First-principles data

Q: What does transition-state theory on r2SCAN+rVV10 (no better than guessing on published processes) give for the initial uptake of AlCl3 after the inhibitor (dimethylamino)trimethylsilane (100 Pa; a full layer wherever it stays) on uncovered W(110) vs. NH₂/NH-terminated amorphous Si₃N₄ (4.3 and 4.3 per nm² respectively) (at 10 Pa precursor) (remark: this method missed its lab check on sticking probabilities; first steps on ideal surfaces, not a film's selectivity; one patch of a glass that a learned potential made; the slab has a lower form; this approach missed its lab check on selectivity; uptake on Si3N4 may be too high; uptake on W(110) is rough)?
A: The log10(R_W(110)/R_Si₃N₄) for uptake at 150 °C is 0.0, the log10(R_W(110)/R_Si₃N₄) for uptake at 250 °C is 0.0 and the log10(R_W(110)/R_Si₃N₄) for uptake at 350 °C is -0.2.